1. CH3C(O)CHC(CH2)O* + O* → CH2C(O)CHC(CH2)O* + OH* step on the (321) surface of Mo: rev-vdW-DF2 (remark: this method missed its lab check) activation barrier from reactants adsorbed at infinite separation 1.44 eV